At the rVV10 level, BaBi2O4 (space group R-3m) shows a bulk modulus of 63 GPa. According to rVV10, Zr2Sn3Se10 (space group C2/m) has a bulk modulus of 33 GPa. At the DFT-HSE06 level, CuAgGa2Se4 (space group I-4) shows a bulk modulus of 60 GPa. According to PET-OMAD-S (machine-learned potential), MoRu3Al2 (space group P4/mmm) has a bulk modulus of 230 GPa. According to r2SCAN+rVV10, MoBr4 (space group C2/m) has a bulk modulus of 21 GPa. According to DFT-PBEsol, MnFe2Ni (space group P3m1) has a bulk modulus of 256 GPa. According to DFT-PBEsol, Mg5In6Al (space group Immm) has a bulk modulus of 46 GPa. At the SevenNet-l3i5 (machine-learned potential) level, RuNi2Cu2Al5 (space group Amm2) shows a bulk modulus of 155 GPa.